DFT results

compound  space group  system  method  intraband plasma energy ħω_p [eV]
Ca2PtGe3  No. 191  -  r²SCAN, from the optical spectrum  3.32
Zr2PtSi2  No. 71  -  r²SCAN, from the optical spectrum  4.27
HfTaN  No. 129  -  r²SCAN, from the optical spectrum  5.13
YZr4N6  Cmcm  -  r²SCAN, from the optical spectrum  2.81
Fe3NiN  No. 221  -  r²SCAN, from the optical spectrum  3.68
L12 ScPt3  Pm-3m  -  r²SCAN, from the optical spectrum  4.95
Ba6Ti7Ta9O42  No. 143  wavelength: 633, thickness: 10  r²SCAN, from the optical spectrum  1.02
Pd6SnBi2  I4mm  -  r²SCAN+rVV10, from the optical spectrum  3.57
Y2ON  No. 166  -  r²SCAN, from the optical spectrum  5.82
Pd25Ge9  No. 147  -  r²SCAN+rVV10, from the optical spectrum  3.04
LaPd6Cu6  Immm  -  r²SCAN, from the optical spectrum  4.01
C49 HfGe2  -  wavelength: 633, thickness: 10  r²SCAN, from the optical spectrum  3.88